First-principles data

bare hexagonal La2O3(0001), etch step *La + *OH + HF(g) → *La-F + H2O(g) (HF turning OH into H2O; once the site has reacted with 1 HF), 1.20 nm² cell / r²SCAN+rVV10 (remark: not checked against measurements) / reaction energy (from the separated reactants to the separated products) -0.74 eV
gas-phase reaction CH3CH2NH2 → C2H4 + NH3 / optB88-vdW//PBE0-D3(BJ) (remark: the same calculation in ωB97M-V missed its lab check on main-group barriers) / activation enthalpy at 298 K (one step) 258.6 kJ/mol
diamond cubic Si (space group Fd-3m), Se on Si's site next to a vacancy of Si, in its lowest form at each charge / HSE06 (remark: the spin is unsure) / lowest principal value of the elastic dipole (positive if it expands the crystal) (charge 0) -9.4 eV / middle principal value of the elastic dipole (positive if it expands the crystal) (charge 0) -9.4 eV / highest principal value of the elastic dipole (positive if it expands the crystal) (charge 0) 0.2 eV
amorphous Ga-Zn oxide (Ga:Zn = 1:5), Zn atom (bonded to 4 O; 3.91 Å from the defect) at an O vacancy with one H 2.6 Å away (charge -1; as H on metal; the missing O was bonded to 1 Ga and 2 Zn; the metals nearest to the vacant site are Zn at 1.4 Å, Zn at 1.5 Å, Zn at 1.8 Å, Ga at 2.5 Å and Zn at 2.9 Å) / r2SCAN (remark: not checked against measurements; a learned potential made the glass; it may ionize in a larger cell; metals trap two of the electrons, and in HSE06 such forms are almost never as stable as charge +1; without the cell's charged background, about 0.2 eV higher per unit of positive charge; with the core hole its sign may differ) / initial-state Zn 1s binding-energy shift (relative to its element's mean in the defect-free film) 0.09 eV / initial-state Zn 1s binding-energy shift (relative to the same atom without the defect) 0.02 eV
pristine palladium (111) substrate, Ge atom (in GeH; bonded to H, and to 3 Pd of the surface) of reacted GeH4 (split into GeH (on Pd) and 3 × H (on Pd)), at a coverage of 0.95/nm² / PBEsol ΔSCF on r²SCAN+rVV10 geometries (remark: its lab check passed, but had no case like this; a 3p hole stands in for the 3d one; other products may be lower) / core-level Ge 3d5/2 binding energy (from the Fermi level, calibrated to one measured line) 29.29 eV
individual Ni adatom on Pt(111) at +3% (tensile) in-plane biaxial strain / transition-state theory on r²SCAN+rVV10 with PBEsol's prefactor (remark: not checked against measurements; the slab's magnetism may be an artefact) / rate per path of hopping in the easiest direction (25 °C) 4e+08 s⁻¹ / rate per path of hopping in the easiest direction (100 °C) 2.5e+09 s⁻¹ / rate per path of hopping in the easiest direction (250 °C) 2.1e+10 s⁻¹ / rate per path of hopping in the easiest direction (400 °C) 6.8e+10 s⁻¹
c-BN, Ni replacing B, charge 0, spin 3/2, about Td symmetry, nucleus: B with 4 N at 1.53 to 1.58 Å, 2.6 Å from the atom with the most spin, mean of 12 alike / PBEsol on HSE06 geometries / isotropic ¹¹B hyperfine coupling a -0.61 MHz / axial ¹¹B hyperfine coupling b (A∥ = a + 2b) 1.05 MHz / net spin on the atom (in its Voronoi cell) 0.008 electrons
N2H4(ads) → 2 NH2(ads) on Ir(111) with 7.8 preadsorbed Cl atoms per nm², surface cell area 1.03 nm² / optB88-vdW//rev-vdW-DF2 (remark: the same calculation in rev-vdW-DF2 missed its lab check on clean surfaces' barriers; the search may have missed a lower arrangement of the layer; the saddle is mainly another motion than the bond's breaking) / energy of the transition state less that on the clean surface, both relative to the gas 0.31 eV